First-principles data

crystal	symmetry	case	theory	result
indium phosphide (InP)	-	(110) surface, 4.2 Å film	DFT (PBEsol)	mean distance to the nearest neighbour 2.482 Å; distance between the film's outermost nuclei 2.558 Å; shortest distance between two atoms 2.482 Å
Al2NP	R3m	-	hybrid DFT (HSE06)	computed widest gap near the Fermi level 0.215 eV; computed gap between filled and empty levels 0.215 eV
PbGe3Te4	Cm	-	DFT (PBEsol)	mean electron mass 0.20 electron masses
Ti2CO	R-3m	(11-20) surface, 9.0 Å film	DFT (PBEsol)	work function 3.28 eV